AlPo2Tl [I4/mcm], +4.5% biaxial strain in the (001) plane, other dimensions held by HSEsol => calculated band-gap energy 0.60 eV
LiZn2ScO4 [Aem2] by GW (G0W0 from HSE06) => calculated band-gap energy 5.12 eV
Pb2Se3 [R-3m] by r2SCAN => calculated band-gap energy 0.00 eV
Hg4ZnSe2Te3 [R3m], +4.5% shear strain between [0001] and [1-100] by BEEF-vdW => calculated band-gap energy 0.00 eV
ordered Sn0.25Ge0.125Si0.625 [Imm2] by LDA => calculated band-gap energy 0.00 eV
C2H9N4Te4P [Cc], at 2.5 GPa by HSE06+D3(BJ) => calculated band-gap energy 1.71 eV
CrCu2Se4 [Fmm2] by PBEsol+DMFT => calculated band-gap energy 0.00 eV
Au2Nb [P6/mmm], +3% biaxial strain in the (0001) plane by r2SCAN => calculated band-gap energy 0.00 eV
TiSiO4 [Pmmm], -1% biaxial strain in the (001) plane by LDA => calculated band-gap energy 1.20 eV
Pb4GeSi7 [P3m1], at 4 GPa by HSE06 => calculated band-gap energy 0.00 eV
ordered PbZnSe1.5Te0.5 [P3m1] by PBEsol0 => calculated band-gap energy 1.52 eV
GeTa2W3 [Cmmm] by r2SCAN => calculated band-gap energy 0.00 eV
AlFeMnRu [F-43m] by PBEsol+DMFT (remark: not the ground state) => calculated band-gap energy 0.00 eV
C7H4Cl2O [P21] by HSE06+D3 => calculated band-gap energy 3.81 eV
Ge3Si3N8 [R3], +0.75% biaxial strain in the (0001) plane by GW (G0W0 from r2SCAN) => calculated band-gap energy 4.79 eV
CdPb5SeTe5 [P3m1], -1.6% biaxial strain in the (0001) plane by HSE03 => calculated band-gap energy 0.72 eV